polar orthorhombic ZrO$_{2}$ (space group 29) with cation-site Nd at 6.25% and compensating O vacancies on 1.56% of the O sublattice ((001) film, +2% biaxial strain, Zr$_{30}$Nd$_{2}$O$_{63}$ SQS cell, homogeneous polarization switching via Pbcm with O crossing the cation planes) was studied in r²SCAN+rVV10 (remark: 4f levels left out), where its transition-state volume per cation equals 34.37 Å³ and its calculated VBM–CBM gap (at the transition state) equals 3.46 eV.
Within r²SCAN+rVV10, polar Pca2₁ ZrO$_{2}$ with cation-site fractions of 3.12% Si and 3.12% Ti (fully relaxed, single Zr$_{30}$SiTiO$_{64}$ SQS) (remark: the polar phase is strongly distorted) is found to have a CN_eff(O) of 3.1 and a mean bond length around O of 2.095 Å.
a germanium vacancy (V_Ge) in the vicinity of the Ge(001)-HfO$_{2}$ interface (Ge region, 4.7 Å from its upper (001) boundary with HfO$_{2}$ (interface no. 1), 4 Ge in the site's first coordination shell) was studied in TASK (remark: one site in one model; not converged with the cell's size; the same calculation in HSE06 missed its lab check), where its (0/-1) charge transition level above the Ge VBM equals 0.38 eV and its (-1/-2) charge transition level above the Ge VBM equals 0.19 eV.
Within RPBE//r²SCAN+rVV10, the removal of one surface atom as SrF2(g) on TiO$_{2}$-terminated tetragonal SrTiO$_{3}$ (001), originally clean, after adsorbing 5.0 HF per square nanometre (1.21 nm² supercell) (remark: not checked against measurements; a rebuilt layer, which a real surface needn't reach; an upper bound) is found to have an energy required for removal at the least strongly held site found, any ligands being taken from the surface of 3.26 eV.